Compound & Case & Method & Remark & Result \\
\hline
clean copper (111) surface & reaction Ru(PhEt)(Et-chd) → Ru(Et-chd)* + PhEt* (Ru(PhEt)(Et-chd) = (1-ethyl-1,4-cyclohexadiene)(ethylbenzene)ruthenium), 1.48 nm² cell & r2SCAN+rVV10 & not checked against measurements & reaction energy with the products still adsorbed, referenced to the separated reactants -1.65 eV \\
methylated amorphous SiO2 (a model of SiOCH), with 2.8 Si-CH3 and 1.4 OH per nm² & Co(CO)3(NO) adsorbed on a full inhibitor layer of (dimethylamino)trimethylsilane (bound by SiMe3(NMe2) + H* → SiC3H9* + C2H7N; 0.7 per nm²), 1.45 nm² cell, gas at 10 Pa & transition-state theory on rev-vdW-DF2//r2SCAN+rVV10 & not checked against measurements; one patch of a glass that a learned potential made; the slab may have a lower form; with estimated vibrations & log10 of the equilibrium site occupancy (fraction of sites) by the intact molecule at 250 °C, neglecting reactions -9.7 \\
clean (100)-oriented TiN surface & bis(ethylcyclopentadienyl)ruthenium adsorbed on a full inhibitor layer of 2,2,6,6-tetramethyl-3,5-heptanedione (enol) (bound by Hthd → C11H19O2* + ½ H2; 1.7 per nm²), 1.78 nm² cell & transition-state theory on r2SCAN+rVV10 & not checked against measurements; its electronic state is in doubt; with estimated vibrations & molecular desorption activation energy from the local Arrhenius slope at 250 °C 0.61 eV; log10 A (s⁻¹), molecular desorption, 250 °C 18.2; log10[k$_{des}$,mol (s⁻¹)] at 150 °C 11.0; log10[k$_{des}$,mol (s⁻¹)] at 250 °C 12.4 \\
clean tungsten (110) surface & reaction [C4H9S]* + SiH2(NEt2)2 → NEt2* + [C4H9S]SiH2(NEt2) (SiH2(NEt2)2 = bis(diethylamino)silane) at a full inhibitor layer of butanethiol (bound by BuSH → C4H9S* + ½ H2; 6.1 per nm²), 1.48 nm² cell & r2SCAN+rVV10 & not checked against measurements; from a constrained structure, not a true saddle & TS energy relative to separated reactants 8.77 eV; energy barrier with respect to the adsorbed state 9.24 eV \\
amorphous HfO$_2$ with 6.7 OH/nm² & reaction Hf(NEtMe)4 → HfC12H32N4(H)* (in which the surface's O-H bond parts, with what it took from the surface in brackets; Hf(NEtMe)4 = tetrakis(ethylmethylamido)hafnium) at a full inhibitor layer of bis(dimethylamino)dimethylsilane (bound by SiMe2(NMe2)2 + H* → SiC4H12N* + C2H7N; 1.7 per nm²), 1.19 nm² cell, gas at 10 Pa & transition-state theory on rev-vdW-DF2//r2SCAN+rVV10 & not checked against measurements; a product has no bond to the surface, and might desorb; one patch of a glass that a learned potential made; the product can fall back, so it assumes a further step that takes 1 s; with estimated vibrations & base-10 logarithm of the per-site net rate in s⁻¹ at 150 °C, assuming no competing reactions -14.4; base-10 logarithm of the per-site net rate in s⁻¹ at 250 °C, assuming no competing reactions -15.1; base-10 logarithm of the per-site net rate in s⁻¹ at 350 °C, assuming no competing reactions -15.6 \\
clean ruthenium (0001) surface & bis(acetylacetonato)dicarbonylruthenium adsorbed on a full inhibitor layer of acetic acid (bound by AcOH → C2H3O2* + ½ H2; 7.6 per nm²), 1.57 nm² cell, gas at 10 Pa & transition-state theory on rev-vdW-DF2//r2SCAN+rVV10 & not checked against measurements; with estimated vibrations & log10 of the equilibrium site occupancy (fraction of sites) by the intact molecule at 250 °C, neglecting reactions -11.6 \\